With optB88-vdW, we obtain for a film with its surfaces parallel to the (101) planes of FIRb (thickness: approx. 8 Å, indexing: ordered cell, substitution: K for outermost Rb) an ionization energy of 4.45 eV.